Simulation summary

RPA@r2SCAN predicts that CdGeI₄ [P2/m] has an energy of mixing from GeI2 and CdI2 in the R-3m structure of 5.090 meV/atom.

HSE06 gives Cd3GeI8 [R-3m] (remark: doubtful: it includes the strain energy of another functional's geometry) an energy of mixing from GeI2 and CdI2 in the R-3m structure of 5.825 meV/atom.